Calculated properties

At the DFT (PBE) level, Sn3HfF10 in Pmmm (at 3 GPa) shows a longest distance from Hf to its first shell of neighbours of 2.187 Å and a change in volume of -3.617 %. According to DFT (PBEsol), HfVO4 in Cmmm (at 2 GPa) has a longest distance from Hf to its first shell of neighbours of 2.073 Å and a change in volume of -0.844 %. At the r2SCAN meta-GGA level, HfTi3Si4 in Pmmm (at 7.5 GPa) shows a longest distance from Hf to its first shell of neighbours of 2.866 Å and a change in volume of -5.102 %. At the DFT (PBEsol) level, HfNbTi2O8 in Cmm2 shows a longest distance from Hf to its first shell of neighbours of 2.075 Å.